{"compound": "Bi₂FeNb₆", "space_group": "#189", "system": "biaxial ε∥ = -3%, (112̄0) plane", "method": "MACE-MPA-0 (machine-learned potential)", "cell volume per atom [Å³ per atom]": 18.6}
{"compound": "Re₂Ti₂S₇Te", "space_group": "#6", "system": "fixed W₂Re₂S₇Te cell", "method": "HSE06+D3(BJ)", "density of states N(E) averaged over approximately EF ± 0.4 eV [states/eV per atom]": 0.216}
{"compound": "AuNa₂K₃O₂Te", "space_group": "#115", "method": "r2SCAN", "harmonic average of the effective mass of holes over crystal directions [m_0]": 1.551}
{"compound": "FeIr4Mg3", "space_group": "P4/mmm", "method": "r2SCAN", "E_form [eV atom⁻¹]": -0.29}